## DyAgTe2 (P-421m)
PBEsol results
spin polarization near the Fermi level: -90.02 %
largest local magnetic moment (spin contribution): 4.715 μ_B

## monoclinic Sb<sub>6</sub>Se<sub>2</sub>Te<sub>7</sub> (#8), two-dimensional structure, 1 layer
rVV10 results
formation energy per atom: -0.1 eV per atom

## monoclinic ZrTiSn<sub>2</sub>S<sub>8</sub> (#10), Cl incorporated on the S sublattice (next to 2 Sn and 1 Ti), 1 in 16
rVV10 results
ΔE<sub>sub</sub>: -1.2 eV

## tetragonal Mg<sub>2</sub>Au<sub>9</sub>Ag (#123), neutral vacancy on the Ag sublattice, 48-atom cell
PBEsol results
near-Fermi-level density of states (DOS, window half-width ≈ 0.4 eV): 0.305 states/eV per atom

## trigonal CrCdO<sub>6</sub>I (#149), (11-20) slab, 10.2 Å film
PBEsol results
remark: not the ground state
CBM depth below vacuum: 5.1 eV

## tetragonal FeTi<sub>2</sub>Si<sub>2</sub> (#127), (100) slab, 6.0 Å film
PBEsol results
remark: doubtful: the cells may be in different spin or electronic states, so their differences needn't come from the stated change
workfunction: 4.3 eV

## rhombohedral CsRb<sub>3</sub>Au<sub>4</sub> (#166), (11-20) slab, 11.5 Å film
HSE06 results
calculated VBM–CBM gap: 1.3 eV

## tetragonal SrRuSi<sub>3</sub> (#107), (100) slab, 4.2 Å film
HSEsol results
workfunction: 3.8 eV

## Ti2MnPt2CuAl2 (P-4m2), neutral Cu vacancy, 32-atom cell
r2SCAN results
near-Fermi-level density of states (DOS, window half-width ≈ 0.4 eV): 0.330 states/eV per atom

## orthorhombic TaRh (#51), Ti incorporated on the Ta sublattice (site 1 of 2), 1 in 12
PBEsol results
near-Fermi-level density of states (DOS, window half-width ≈ 0.4 eV): 0.847 states/eV per atom

## tetragonal Hf<sub>5</sub>In<sub>3</sub> (#123), (110) slab, 6.5 Å film
BLYP results
near-Fermi-level density of states (DOS, window half-width ≈ 0.2 eV): 1.257 states/eV per atom

## monoclinic SrTeO<sub>4</sub> (#15)
PBEsol results
effective mass of electrons: 0.41 m₀